r2SCAN+rVV10//rev-vdW-DF2 run on CH3C(CH)OH adsorbed on the Ni/Si-terminated NiSi(111) surface (remark: the same calculation in rev-vdW-DF2 missed its lab check) finished: E_f [CH4(g)/H2O(g)/H2(g) reference] = 2.33 eV
PBEsol run on otherwise adsorbate-free Si(001)(2×1), band of the bend of SiH bonded to three Si (2 modes per cell) at the reacting site before the step H* + Cl* → HCl(g) (at neighbouring atoms of two dimers in one row (Si-H and Ge-Cl)), cell area 2.4 nm² finished: intensity-weighted average harmonic wavenumber = 562 cm^-1